Computed values

formula & symmetry & system & functional & result \\
\hline
hexagonal Mn$_{2}$Ge & P6$_{3}$/mmc & under biaxial strain of -1% in the (0001) plane & PBEsol+DMFT & largest lasting magnetic moment of any d shell in the paramagnetic regime 3.191 Bohr magnetons; highest instantaneous on-site magnetic moment of the d electrons 3.423 Bohr magnetons \\
rutile MoO$_{2}$ & - & +3.6% [110]/[001] shear strain & optB88-vdW & theoretical band gap E$_{g}$ 0.00 eV \\
Pb6SiO8 & F-43m & - & HSE06 & atomic volume 20.3 Å³/atom \\
monoclinic Ru$_{3}$Rh$_{2}$Al$_{5}$ & P2/m & - & r²SCAN & electronic density of states near the Fermi level (within about 0.2 eV) 0.514 states/eV per atom \\